Computed values

Formula; Case; Method; Remark; Maximum Ir-C bond length within the adsorbate [Å]; Maximum C-O bond length within the adsorbate [Å]
Ir(Me-amd)(CO)2 adsorbed on Ir(111) precovered with 23.6 B per nm²; 1.61 nm² cell, Me-amd: N,N'-dimethylacetamidinate; rev-vdW-DF2; "the surface itself rearranges; the layer rearranges into a higher form than its reference, and a lower one may exist; the search may have missed a lower arrangement of the layer"; 2.05; 1.31